{"compound": "wurtzite-phase Al0.67Sc0.33N (0001) layer between two grounded Si-terminated CoSi2 (111) contacts", "system": "8 cation planes thick, ordered alloy with zigzag chains of the rarer cation, fluorite-type CoSi2 strained to fit the film, abrupt single-domain model, polarized from bottom to top, with one N vacancy in the outermost layer at the bottom interface, one per 83 Å², neutral cell", "method": "PBEsol on r2SCAN+rVV10 geometries", "remark": "not checked against measurements; an electrode reconstructed", "formation energy of a vacancy with respect to N2 at 0 K, without correction [eV]": 2.55}